With r2SCAN+rVV10, we obtain for 1L-PbO/1L-WSi2N4 an areal binding energy of 13.2 meV/Å^2, an interlayer spacing of 3.63 angstrom and an interface dipole potential step of 0.153 eV.